Calculated properties

According to DFT-r2SCAN, Nb4Al (Fmmm) (+1.5% uniaxial strain along [001]) has a volume of 18 Å³ per atom. According to SevenNet-l3i5 (machine-learned potential), AgCu2ZrSe4 (I-42m) has a volume of 25 Å³ per atom.